Simulation summary

gas-phase DI channel e⁻ + SnH3(NCO) → 2e⁻ + SnH2(NCO)⁺ + H | PBE0-D3(BJ)//ωB97X-D3(BJ) (remark: not checked against measurements) | thermochemical onset at 0 K: 10.81 eV
a-InGaZnO4 at a low density of 5.53 g/cm³, O atom (bonded to 1 Ga and 3 Zn at 1.93 to 2.36 Å), defect-free, quenched sample 5 | r2SCAN (remark: such values missed their lab check; a learned potential made the glass) | ¹⁷O NMR quadrupolar coupling parameter C_Q: 3.63 MHz | quadrupole asymmetry parameter η: 0.14
Si(100)-(2×1), with one Cl on each dimer atom, reaction SiH3Me → SiH2Me* + H* (opening one of the surface's Si-Si bonds; SiH3Me = methylsilane), 1.18 nm² cell, gas at 10 Pa | transition-state theory on r²SCAN+rVV10 (remark: this method missed its lab check on sticking probabilities; a higher saddle may lie on the way; the product can fall back, so it assumes a further step that takes 1 s; with estimated vibrations) | log10(r_net / s⁻¹) per site at 150 °C, competing reactions neglected: -23.4 | log10(r_net / s⁻¹) per site at 250 °C, competing reactions neglected: -20.2 | log10(r_net / s⁻¹) per site at 350 °C, competing reactions neglected: -19.0 | log10(r_net / s⁻¹) per site at 450 °C, competing reactions neglected: -18.1
hcp Co, Ti_Co–Vac_Co, in the lowest form on its migration path | PBEsol (remark: a rival form or path lies close; the same calculation in RPBE missed its lab check) | lowest eigenvalue of the elastic dipole tensor (positive for lattice expansion): -3.0 eV | intermediate principal elastic dipole component (sign convention: positive = expansive): -2.2 eV | largest principal value of the elastic dipole tensor (positive for lattice expansion): 2.2 eV
MoBr4 adsorbed on Mo(321) | rev-vdW-DF2 (remark: this method missed its lab check) | E_ads (negative if bound): -6.58 eV | formation energy (reference species: Mo(s), HBr(g), H2(g)): -7.41 eV
gas-phase reaction TaF5(NHMe2) → TaF5 + HNMe2 | a collision-limit estimate on ωB97M(2)//PBE0-D3(BJ) (remark: not checked against measurements) | maximum possible log10 k∞ at 200 °C, k∞ in s⁻¹: 1.7 | maximum possible log10 k∞ at 300 °C, k∞ in s⁻¹: 4.6 | maximum possible log10 k∞ at 400 °C, k∞ in s⁻¹: 6.6
bare Ru(0001) versus amorphous Ta2O5 with 4.7 OH per nm², initial uptake of bis(ethylcyclopentadienyl)ruthenium after the inhibitor trimethoxy(propyl)silane (100 Pa; a layer with a one-molecule gap in each cell wherever it stays), precursor at 10 Pa | transition-state theory on rev-vdW-DF2//r²SCAN+rVV10 (no better than guessing on published processes) (remark: this method missed its lab check on sticking probabilities; first steps on ideal surfaces, not a film's selectivity; one patch of a glass that a learned potential made; the slab has a lower form; this approach missed its lab check on selectivity; uptake on Ta2O5 is rough) | log10 of the relative uptake rate on Ru(0001) versus Ta2O5 at 250 °C: 15.8
gaseous AsCl2(SMe), name: dichloro(methanethiolato)arsine | binary-encounter-Bethe (BEB) theory on Hartree-Fock orbitals with an ωB97M-V threshold (remark: not checked against measurements) | total electron ionization cross section at 70 eV: 15.9 Å² | total electron ionization cross section at 100 eV: 15.2 Å² | total electron ionization cross section at 200 eV: 11.6 Å² | total electron ionization cross section at 500 eV: 6.57 Å² | total electron ionization cross section at 1000 eV: 3.92 Å²
C_Ru in Ru(10-10) (site depth 3.0 Å), C relaxes off the site | BEEF-vdW on rescaled rev-vdW-DF2 geometries (remark: the same calculation in rev-vdW-DF2 missed its lab check on pure metals) | substitution energy of C for Ru (C referenced to gas-phase CH4 minus 2 H2, Ru to solid Ru): 4.41 eV | segregation energy relative to the equivalent site 4.6 Å below the surface (negative if this site is favored): -0.15 eV
OH-covered SiO2 (101) surface (α-cristobalite model) with 4.9 (Si-O)3Si-OH groups per nm², etch step (*NH)2(*O)SiF + H(g) → (*NH)(*O)SiHF + *NH• (H• breaking the Si-N back bond, from the Si side; NH in place of two of the site's O neighbours), 1.63 nm² cell | ωB97M-V//r²SCAN+rVV10 (remark: r2SCAN+rVV10 missed its lab check on barriers; semilocal DFT tends to lower or remove radicals' barriers) | activation energy from the adsorbed state: 1.26 eV | energy of the transition state relative to the isolated reactants: 1.29 eV | maximum energy climb along the reaction path, from any state to a later one: 1.29 eV
polar Pca2₁ phase of HfO2 with 6.25 cat.% B and compensating vacancies on 1.56% of O sites, stress-free, one quasi-random Hf30B2O63 cell, uniform polarization reversal with oxygen crossing the cation planes, through Pbcm | r²SCAN+rVV10 | saddle-point volume per cation site: 32.43 Å^3 | theoretical bandgap (at the transition state): 3.71 eV
M-phase (P21/c) HfO2 (110) film with 8 layers of metal ions and vacuum on both sides, with 1 HF taken up on each face per 38 Å² cell | r²SCAN+rVV10 (remark: not checked against measurements) | ECoN in cation layer 1 from the surface (mean of both sides): 5.8 | ECoN in cation layer 2 from the surface (mean of both sides): 6.8 | ECoN in cation layer 3 from the surface (mean of both sides): 6.7 | ECoN in cation layer 4 from the surface (mean of both sides): 6.8
gas-phase reaction MoOF4 + HCl → MoOClF3 + HF | PBE0-D3(BJ)//ωB97X-D3(BJ) (remark: the same calculation in ωB97M-V missed its lab check on activation energies; part of the path wasn't followed, so the barrier may be higher) | activation enthalpy at 298 K relative to the separated reactants on the singlet surface: 41.3 kJ mol⁻¹
gaseous TiCl(NH2)3, name: triamidochlorotitanium | ωB97X-D3(BJ) | net Hirshfeld charge on the Ti atom: 0.54 e | net Hirshfeld charge on the Cl atom: -0.24 e | charge on each amido ligand (Hirshfeld): -0.10 e
amorphous Al2O3 with 7.2 OH per nm², reaction aniline → NHPh* + H* (by N-H scission), 1.11 nm² cell | ωB97M-V//r²SCAN+rVV10 (remark: not checked against measurements; one patch of a glass that a learned potential made; other bonds change too; the slab has a lower form) | ΔE_rxn (separated reactants → adsorbed products): -0.78 eV
alpha-Ti, Zr–vacancy pair moving on the Ti sublattice, path: the lowest for long-range travel | PBEsol (remark: a rival form or path lies close; it may have changed its form; this method missed its lab check) | lowest migration barrier over all orientations with uniaxial stress along [100] giving -1% strain: 0.600 eV